Computed values

PbSrSe$_{2}$ (space group R$\bar{3}$m) by SevenNet-0 (machine-learned potential) => volume 31 Å³ per atom